Computed values

Cr2 O5 Si1 in I4_1/amd, temperature: 600 by hybrid DFT (HSE06) -> share of the heat-carrying phonons' scattering that is by four-phonon collisions at 600 K by the Boltzmann equation in HSE06 9.3 %, free path beyond which half of the heat is carried at 600 K by the Boltzmann equation in HSE06 27.0 nm